Y5ZnIn4 in P4/mmm was studied in DFT-r2SCAN, where its second-order elastic constant C11 equals 82.7 GPa, its second-order elastic constant C12 equals 51.9 GPa, its second-order elastic constant C13 equals 54.8 GPa, its second-order elastic constant C33 equals 79.5 GPa, its second-order elastic constant C44 equals 51.6 GPa and its second-order elastic constant C66 equals 51.3 GPa.